- cubic Y2O3 (Ia-3), F on O's site next to N on O's site, charge +1, spin 1/2, about C1 symmetry, nucleus: F with 4 Y at 2.33 to 2.53 Å, part of the defect, 2.96 Å from the atom with the most spin: PBEsol on HSE06 geometries integrated spin magnetization in the atom's Voronoi volume 0.000 electrons
- amorphous In-Ga-Zn oxide (In:Ga:Zn = 1:1:2), Zn atom (bonded to 4 O at 1.90 to 2.04 Å), defect-free, quenched sample 8: r²SCAN (remark: such values missed their lab check; a learned potential made the glass) ⁶⁷Zn C_Q -21.7 MHz, quadrupole asymmetry parameter η 0.70
- loss of H⁺ from [TeO(C2H4NO2)(OH)4]⁻ to give [TeO2(C2H4NO2)(OH)3]²⁻ in aqueous solution, ligand, in any protonation state: glycinate: ωB97M-V/C-PCM//B3LYP-D4 with no outer waters and a literature proton hydration energy (remark: the same calculation in ωB97M-V/SMD missed its lab check) pKa value at 25 °C 14.9
- Mo (Im-3m, No. 229), zinc as a solute on the (110) face, unreconstructed, with the step along [1-11], on the vicinal (5 4 -1) surface with terraces 11.5 Å wide, one Zn per 8.1 Å of step, relative to Zn in place of a top-layer Mo atom in the terrace's middle: r2SCAN+rVV10 on rescaled PBEsol geometries (remark: not checked against measurements) site energy for substitution of a step-edge Mo atom -0.28 eV, substitutional site energy at a surface-layer Mo position at the step bottom 0.75 eV, energy of the adatom site at the step, with the extra Mo atom at its bulk chemical potential -0.19 eV, site energy as a terrace adatom (extra Mo atom referenced to the bulk) 0.50 eV
- AlAs (F-43m, No. 216), under a constant hydrostatic pressure of 8 GPa, in tension along [111], other stresses relaxed, stress and strain counted from the hydrostatic state: r²SCAN length of the most stretched Al–As bond at 0% tensile strain 2.387 Å, length of the most stretched Al–As bond at 1% tensile strain 2.397 Å, length of the most stretched Al–As bond at 2.5% tensile strain 2.413 Å, length of the most stretched Al–As bond at 5% tensile strain 2.444 Å, length of the most stretched Al–As bond at 7.5% tensile strain 2.479 Å, length of the most stretched Al–As bond at 10% tensile strain 2.522 Å
- Rh (Fm-3m), step along [1-10] on the (110) surface, unreconstructed, one layer high, from the vicinal (5 5 -1) surface with terraces 9.4 Å wide: RPBE on rescaled PBEsol geometries (remark: the same calculation in r2SCAN+rVV10 missed its lab check; not converged with the slab's thickness or the k-mesh) formation energy per step-edge period -7 meV, ledge energy per unit length -2.5 meV/Å
- amorphous InGaO_x (In/Ga = 1/5), O atom (bonded to 1 In and 2 Ga at 1.80 to 2.17 Å), defect-free, quenched sample 4: r²SCAN (remark: such values missed their lab check; a learned potential made the glass) ¹⁷O quadrupole coupling constant (C_Q) -4.60 MHz, quadrupole asymmetry parameter η 0.85
- N_O with an additional H near the a-SiO2/a-InGaZnO4 interface, model 2, 3.5 Å into the amorphous InGaZnO4 from interface 2: HSE06 (remark: one site in one model; the passivant doesn't stay bonded at the defect) net spin magnetic moment in charge state +2 0.00 μ_B
- corundum (Al2O3), C_O–C_O center, charge 0, spin 1, about C1 symmetry, nucleus: C with 1 C at 1.43 Å and 3 Al at 1.94 to 2.06 Å, part of the defect and with the most spin: r2SCAN on HSE06 geometries (remark: in a test radical the isotropic part was over 25% off the all-electron value) isotropic ¹³C hyperfine coupling constant 36.8 MHz, dipolar ¹³C hyperfine coupling constant T (A∥ = a_iso + 2T) -17.9 MHz
- a single Y adatom on bare TiN(100): transition-state theory on r2SCAN+rVV10 (remark: this method missed its lab check on barriers; the program warned about an electronic state) single-path hopping rate in the most favourable direction at 25 °C 1.9e+08 s⁻¹, single-path hopping rate in the most favourable direction at 100 °C 1.1e+09 s⁻¹, single-path hopping rate in the most favourable direction at 250 °C 8.1e+09 s⁻¹, single-path hopping rate in the most favourable direction at 400 °C 2.5e+10 s⁻¹
- CH3NC(CH3)O(a) → CH3C(O)NCH2(a) + H(a) on the Cu(111) facet: optB88-vdW//rev-vdW-DF2 (remark: not checked against measurements) energy change of the surface reaction, each species adsorbed on its own 0.83 eV
- wurtzite GaN with Be on 8.33% of the cation sites and Ti on 8.33% of the cation sites, stress-free, one quasi-random Ga40Be4Ti4N48 cell, lowest unconstrained path found for polarization reversal in 48 formula units: LDA (remark: not checked against measurements) transition-state energy for polarization switching, relative to the initial polar state 101.7 meV per formula unit
- aqueous H2O2 etch step on an oxidized W nitride surface (cluster WO2(OH)-NHWO2OH, W-N bond broken, O-O bond kept), 3 further explicit waters, etchant at 1 mol/L, a path on which the metal first binds the new group: ωB97M-V/C-PCM//B3LYP-D4 (remark: this method missed its lab check; the metal has fewer neighbors than in many solids, so may react far more easily than its film; the metal may hold too few waters; ωB97M-V's barriers on metals are below measured ones; forms with a further bridge, which can be much lower, were left out) Gibbs free energy barrier at 25 °C (largest rise from the reactants or any preceding minimum, including off-path minima) 35.1 kJ/mol, base-10 logarithm of the per-bond Eyring rate in s⁻¹ at 25 °C and an etchant concentration of 1 mol L⁻¹ 6.7
- α-cristobalite SiO2(101) with 4.9 Q3 silanols (single Si-OH) per nm², reaction O-Co(iPr-amd)* + NH3 → O-Co(NH2)* + HiPr-amd (co-reactant's ligand exchange; following O-H* + Co(iPr-amd)2 → O-Co(iPr-amd)* + HiPr-amd; the grafted Co is bonded to one O and one OH of the surface; iPr-amd = N,N'-diisopropylacetamidinato), 1.63 nm² cell: ωB97M-V//r2SCAN+rVV10 (remark: not checked against measurements; the reference surface isn't in its lowest form; the reference surface relaxed to a lower form) reactant adsorption energy (negative if bound) -0.93 eV, overall reaction energy, from separated reactants to separated products 1.25 eV, reaction energy from separated reactants to separated products, best site found 0.96 eV, reaction energy ΔE, separated reactants → adsorbed products (before desorption) -0.49 eV, product desorption energy 1.74 eV
- amorphous Si3N4 with 4.3 NH2/nm² and 4.3 NH/nm², band of the antisymmetric N-H stretch of NH2 bonded to Si (the lower in wavenumber of 2 such; one mode per cell) at the reacting site after the step N-H* + SiMe3(NMe2) → N-SiMe3* + HNMe2, 1.2 nm² cell: PBEsol (remark: such values missed their lab check in r2SCAN+rVV10; one small patch, and a learned potential made the glass; the product may have lower forms) harmonic vibrational frequency 3465 cm^-1
- beta-Ga2O3, In_Ga–Ga_i center, in its lowest form at each charge: r²SCAN (remark: not checked against measurements) relaxation volume (charge state +1, electron reservoir at the VBM) 28.9 Å³, trace of the relaxation volume tensor for q = +1, E_F at the CBM 36.1 Å³, strain derivative of the defect formation energy, dE_f/dε, for biaxial tension in the (001) plane, q = +1, E_F at the VBM -389 meV/%, formation energy strain slope, uniaxial tension ∥ [100], q = +1, E_F − E_VBM = 0 -123 meV/%
- otherwise H-passivated (110) surface of Si, band of the Ge-H stretch of GeH bonded to Ge and two Si (one mode per cell) at the reacting site before the step CH3* + H* → CH4(g) (at two bonded surface atoms (Ge-CH3 and Ge-H)), 1.3 nm² cell: rev-vdW-DF2 mean bond distance of the stretching bonds 1.557 Å
- amorphous GaZnO_x (Ga/Zn = 1/5), O atom (bonded to 4 Zn; 3.09 Å from the defect) at an O vacancy holding one H (charge +1; as H on metal; the missing O was bonded to 1 Ga and 3 Zn; nearest metals Ga at 1.7 Å, Zn at 2.0 Å, Zn at 2.3 Å, Zn at 2.4 Å and Zn at 3.4 Å): r²SCAN (remark: not checked against measurements; a learned potential made the glass; without the cell's charged background, about 0.2 eV higher per unit of positive charge; with the core hole its sign may differ) O 1s binding energy shift in the initial-state approximation, relative to the O mean in the pristine film 0.50 eV, O 1s BE shift (initial state only, same atom, defective minus pristine) 0.14 eV
- hydroxylated bixbyite In2O3(111), with 3.4 bridging OH per nm², surface In atom (bonded to 5 O; 1.5 Å below the adsorbate-free surface's top heavy atom) beside the adsorbed product of the step O-H* + MgCp2 → O-Mg(C5H5)* + CpH, coverage 0.56 per nm²: r2SCAN+rVV10 (remark: the product may have lower forms) shortest In-O bond distance 2.09 Å, longest In–O bond 2.27 Å
- GaSb (F-43m, No. 216), under a constant hydrostatic tension of 2 GPa, in shear on (111) along [11-2], other stresses relaxed, stress and strain counted from the hydrostatic state: RPBE shear stress based on instantaneous area at a shear strain γ of 1.4% 0.30 GPa, shear stress based on instantaneous area at a shear strain γ of 3.5% 0.74 GPa, shear stress based on instantaneous area at a shear strain γ of 7% 1.40 GPa, shear stress based on instantaneous area at a shear strain γ of 10.5% 1.97 GPa, shear stress based on instantaneous area at a shear strain γ of 14% 2.45 GPa, shear stress based on instantaneous area at a shear strain γ of 17.5% 2.85 GPa
- the reaction Si3H8* → SiH3SiHSiH3* + H* on Si-terminated NbSi2(10-12) precovered with 9.1 Cl per nm², 1.53 nm² cell: harmonic transition-state theory on optB88-vdW//rev-vdW-DF2 (remark: the same calculation in rev-vdW-DF2 missed its lab check on clean surfaces' barriers; the surface itself rearranges; an adsorbed state may be short-lived; it may split as it lands; the layer has a lower arrangement that the search missed; the barrier may be too high, as the path starts above the reactants' lowest state; the layer rearranges into a higher form than its reference, and a lower one may exist; the search may have missed a lower arrangement of the layer; may include a further rebuilding of the surface) log10 of the rate constant of the forward reaction in s⁻¹ at 200 °C -13.5, log10 of the rate constant of the forward reaction in s⁻¹ at 300 °C -9.1, log10 of the rate constant of the forward reaction in s⁻¹ at 400 °C -6.1
- C-substituted AlAs (F-43m, Al-site dopant fraction 6.25%, dopant concentration 1.4×10²¹ cm⁻³), periodic array of neutral dopants, at the undoped r2SCAN lattice, no spin-orbit coupling: TASK on r2SCAN geometries (remark: not checked against measurements) calculated doping-induced change in the separation of the host-like conduction and valence band edges -0.115 eV
- homogeneous gas-phase protolytic reaction between InCl3 and HBr producing InBrCl2 and HCl: PW6B95-D3(BJ)//ωB97X-D3(BJ) heat of reaction ΔH at 298 K -19.6 kJ/mol
- amorphous InZnO_x (In/Zn = 1/1), O atom (bonded to 3 In and 1 Zn; 3.99 Å from the defect) at interstitial H (charge -1; as a hydroxyl; nearest metals Zn at 2.6 Å, Zn at 2.6 Å, In at 2.7 Å, In at 2.7 Å and Zn at 3.0 Å): LAK on r2SCAN geometries (remark: such values missed their lab check; a learned potential made the glass; it may ionize in a larger cell; metals trap two of the electrons, and in HSE06 such forms are almost never as stable as charge +1; includes a lasting rearrangement of the glass; the sign means little, as η is near 1) ¹⁷O quadrupole coupling constant (C_Q) 2.92 MHz